Computed values

Compound  Space group  Case  Functional  Remark  Result
SnGeS2  Cm, monoclinic  (001)-plane biaxial strain: +0.75%  DFT (r2SCAN)  doubtful: it relaxed to a cell whose proportions differ from the given one's by over 8%  average in-plane normal stress (+ tensile, − compressive) 0.278 GPa
Al6SiGe  P-6m2, hexagonal  +1.5% axial strain in the [1-100] direction  PBE+D3(BJ)  doubtful: the k-mesh, or the interpolation on it, may be too coarse  electronic density of states near the Fermi level (within about 0.2 eV) 0.455 states/eV per atom
CoCu  Pmm2, orthorhombic  +1.5% (001) biaxial strain, out-of-plane dimension fixed  DFT (PBEsol)  -  total magnetic moment per atom 0.80 μ_B/atom
CsAu3O2  P-3m1, trigonal  (10-10)-plane biaxial strain: -2.25%  HSE06@PBE  -  calculated direct gap E_g,dir 2.816 eV